An O atom (bonded to 1 In, 1 Ga and 1 Zn; 3.08 Å from the defect) at an O vacancy holding one H (charge +1; as H on metal; the missing O was bonded to 1 In, 1 Ga and 1 Zn; nearest metals Zn at 1.9 Å, In at 2.2 Å, Zn at 2.7 Å, Ga at 2.9 Å and In at 3.2 Å) in reduced-density amorphous InGaZnO₄ (ρ = 5.24 g cm⁻³) was studied in r2SCAN meta-GGA (remark: not checked against measurements; a learned potential made the glass; without the cell's charged background, about 0.2 eV higher per unit of positive charge; with the core hole its sign may differ), where its initial-state O 1s core-level shift (CLS) from the mean O binding energy in the defect-free film equals 0.35 eV and its initial-state ΔBE(O 1s) vs. the same atom without the defect equals -0.04 eV.